First-principles data

Formula; Symmetry; Theory; Result
Ba2ZrSi2O8; P4bm; G0W0 from r2SCAN; computed direct–fundamental quasiparticle gap difference (G₀W₀, electron–hole interaction neglected) 0.03 eV
K4NiO4; I-42m; r2SCAN; formation energy from the elements -1.21 eV/atom